bcc Ta(110) slab; DFT (r2SCAN); E_ads(H) from r2SCAN -1.09 eV; adsorption energy of OH calculated with the r²SCAN functional -2.193 eV; atomic hydrogen adsorption energy minus OH adsorption energy from the r²SCAN meta-GGA 1.10 eV
paramelaconite (Cu4O3), (112) face; DFT (r2SCAN); E_ads(H) from r2SCAN -0.931 eV
Co2Ir (Cm), (20-1) surface; DFT (r2SCAN); E_ads(H) from r2SCAN -0.709 eV
La4Pt3(21-31) slab (R-3c); DFT (r2SCAN); E_ads(H) from r2SCAN -0.64 eV; E_ads(O) from r2SCAN -2.80 eV; hydrogen adsorption energy minus oxygen adsorption energy with the r2SCAN meta-GGA functional 2.16 eV
BiPd5Se(001) slab (P4/mmm); DFT (r2SCAN); E_ads(H) from r2SCAN -0.45 eV; adsorption energy of CO calculated with the r²SCAN functional -1.208 eV; atomic hydrogen adsorption energy minus CO adsorption energy from the r²SCAN meta-GGA 0.75 eV
Pt2Rh5(001) slab (I4/mmm); DFT (r2SCAN); E_ads(H) from r2SCAN -0.554 eV; adsorption energy of CO calculated with the r²SCAN functional -1.87 eV; atomic hydrogen adsorption energy minus CO adsorption energy from the r²SCAN meta-GGA 1.32 eV
Hf4GaC2 (Cmcm), (001) surface, slab: large; DFT (r2SCAN); E_ads(H) from r2SCAN -1.484 eV
Ca4Ga3Ge (Pmm2), (001) surface; DFT (r2SCAN); E_ads(H) from r2SCAN -0.46 eV; E_ads(O) from r2SCAN -1.75 eV; hydrogen adsorption energy minus oxygen adsorption energy with the r2SCAN meta-GGA functional 1.29 eV
C31Zr32(100) slab (Pm-3m); DFT (r2SCAN); E_ads(H) from r2SCAN -1.34 eV
Mo2Si (I4/mcm); DFT (r2SCAN); E_ads(H) from r2SCAN -0.68 eV; adsorption energy of OH calculated with the r²SCAN functional -1.163 eV; atomic hydrogen adsorption energy minus OH adsorption energy from the r²SCAN meta-GGA 0.48 eV
rhombohedral Sb2Te3(0001) slab (R-3m); DFT (r2SCAN); E_ads(H) from r2SCAN 1.175 eV; adsorption energy of CO calculated with the r²SCAN functional -0.03 eV; atomic hydrogen adsorption energy minus CO adsorption energy from the r²SCAN meta-GGA 1.20 eV
Hf3Zn11(010) slab (Cmmm), slab: large; DFT (r2SCAN); E_ads(H) from r2SCAN 0.00 eV; E_ads(N) from r2SCAN -1.02 eV; hydrogen adsorption energy minus nitrogen adsorption energy with the r2SCAN meta-GGA functional 1.02 eV
Ta6NbW3 (P21/m); DFT (r2SCAN); E_ads(H) from r2SCAN -1.099 eV
Hf4MnSb2Zr(100) slab (I4/mcm); DFT (r2SCAN); E_ads(H) from r2SCAN -1.16 eV; E_ads(O) from r2SCAN -3.27 eV; hydrogen adsorption energy minus oxygen adsorption energy with the r2SCAN meta-GGA functional 2.12 eV
GaGeNb(010) slab (Cmcm); DFT (r2SCAN); E_ads(H) from r2SCAN 0.07 eV; E_ads(N) from r2SCAN 0.54 eV; hydrogen adsorption energy minus nitrogen adsorption energy with the r2SCAN meta-GGA functional -0.46 eV
As2AuK3Rb2(0001) slab (P6_3/mmc); DFT (r2SCAN); E_ads(H) from r2SCAN 0.29 eV; E_ads(O) from r2SCAN -0.05 eV; hydrogen adsorption energy minus oxygen adsorption energy with the r2SCAN meta-GGA functional 0.35 eV
Cu6O8Y(111) slab (Fm-3m); DFT (r2SCAN); E_ads(H) from r2SCAN -1.59 eV; adsorption energy of CH3 calculated with the r²SCAN functional -0.17 eV; atomic hydrogen adsorption energy minus CH3 adsorption energy from the r²SCAN meta-GGA -1.42 eV
MnPd2Sn(110) slab (Fm-3m); DFT (r2SCAN); E_ads(H) from r2SCAN -0.37 eV; adsorption energy of CO calculated with the r²SCAN functional -0.931 eV; atomic hydrogen adsorption energy minus CO adsorption energy from the r²SCAN meta-GGA 0.56 eV
Cu2NiO3(021) slab (Pmmn), slab: large; DFT (r2SCAN); E_ads(H) from r2SCAN -1.146 eV
BaCu2Ge(001) slab (Pmmn); DFT (r2SCAN); E_ads(H) from r2SCAN -0.706 eV; adsorption energy of CO calculated with the r²SCAN functional -0.97 eV; atomic hydrogen adsorption energy minus CO adsorption energy from the r²SCAN meta-GGA 0.26 eV
Mn3CoSi4 (R3), (10-11) surface; DFT (r2SCAN); E_ads(H) from r2SCAN -0.25 eV; E_ads(S) from r2SCAN -1.45 eV; hydrogen adsorption energy minus sulfur adsorption energy with the r2SCAN meta-GGA functional 1.21 eV
BiLa(110) slab (Fm-3m), slab: large; DFT (r2SCAN); E_ads(H) from r2SCAN 0.38 eV
AlCu5(0001) slab (P-62m); DFT (r2SCAN); E_ads(H) from r2SCAN -0.39 eV; E_ads(S) from r2SCAN -1.47 eV; hydrogen adsorption energy minus sulfur adsorption energy with the r2SCAN meta-GGA functional 1.08 eV
FeSi-type RhSn(100) slab; DFT (r2SCAN); E_ads(H) from r2SCAN -0.12 eV; E_ads(S) from r2SCAN -0.693 eV; hydrogen adsorption energy minus sulfur adsorption energy with the r2SCAN meta-GGA functional 0.57 eV